TaNbC2 [P4/mmm] | PBEsol + SOC | plasma energy 7.8 eV | root mean square Fermi speed 0.87 ×10⁶ m/s | states of both spins at Fermi level 0.33 per eV per atom | electron phonon coupling lambda 0.77 | transport electron phonon coupling 1.00 | phonon energy below which half of the transport coupling lies 21 meV
YbZn2P2 [P-3m1] | PBEsol + SOC | highest phonon energy 41 meV